First-principles data

In2GaAl5N8 (P3m1), neutral N vacancy (site 7 of 8), 48-atom cell by PBE (remark: doubtful) -> total spin magnetic moment of the cell 0.440 μ_B, maximum atom-resolved spin moment 0.013 μ_B
chalcopyrite lithium indium telluride, nickel-for-lithium substitution (Ni_Li), 1 out of 8 by PBE -> total spin magnetic moment of the cell 1 μ_B, maximum atom-resolved spin moment 0.771 μ_B
cubic Laves phase TaCo2, molybdenum-for-tantalum substitution (Mo_Ta), 12.5% Mo substitution by PBE (remark: doubtful) -> total spin magnetic moment of the cell 5.039 μ_B
ZnSiN2 (zinc silicon nitride) (P3m1, No. 156), neutral nitrogen monovacancy (V_N) (next to 1 Si), 36-atom host supercell by PBEsol -> total spin magnetic moment of the cell 1 μ_B, maximum atom-resolved spin moment 0.141 μ_B